Calculated properties

compound, functional, remark, migration barrier of the pair of substitutional Ti and a vacancy on Mo sites (along [1-10]) [eV], migration barrier of the pair of substitutional Ti and a vacancy on Mo sites (along [22-1]) [eV], migration barrier of the Ti interstitial or interstitialcy (along [1-10]) [eV], migration barrier of the Ti interstitial or interstitialcy (along [22-1]) [eV]
Ti diffusion along the Σ9 (114)[1-10] symmetric tilt grain boundary in bcc Mo, DFT-PBEsol, the same calculation in r2SCAN missed its lab check, 1.64, 1.72, 1.13, 1.56